{"compound": "hydroxylated (001) surface of monoclinic HfO₂ with 7.6 bridging OH groups per nm²", "system": "F atom (bonded to C, and to Hf of the surface) of intact adsorbed hexafluoroacetylacetone (enol), adsorption density 0.95 nm⁻²", "method": "r²SCAN+rVV10", "remark": "at best metastable, as a reacted form is lower", "d_F-C [Å]": 1.38, "adsorbate–substrate bond distance d(F–Hf) [Å]": 2.47, "height relative to the topmost heavy atom of the surface before adsorption [Å]": 1.1}